Calculated properties

r2SCAN+rVV10 run on zinc- and molybdenum-codoped wurtzite AlN, with 6.25% and 2.08% of cation sites occupied, respectively, zero pressure, one Al44Zn3MoN48 SQS finished: open-circuit LA velocity along c, vL^D = 10.33 km s⁻¹
HSE06 run on wurtzite Al0.67Sc0.33N with La on 4.17% of the cation sites, stress-free, one quasi-random Al30Sc16La2N48 cell finished: open-circuit LA velocity along c, vL^D = 8.38 km s⁻¹